Calculated properties

r2SCAN on HSE06 geometries gives a Ta_Si center in diamond cubic elemental silicon (charge -1, spin 1, about Td symmetry, nucleus: Si with 4 Si at 2.36 Å, 8.05 Å from the atom with the most spin, mean of 24 alike) a spin-up minus spin-down electron count in the atom's Voronoi cell of 0.002 electrons.